DFT results

When the (210) surface of TaRuP (Pnma) is calculated with r²SCAN, the surface formation energy is 2.12 J/m².

We ran r2SCAN+rVV10 on Na3ZrNbSi3O12 (Cc) and found that its theoretical density is 3.39 g/cm^3, its E_compound − E_competing phases is 37 meV per atom and its cohesive energy is 6.18 eV atom⁻¹.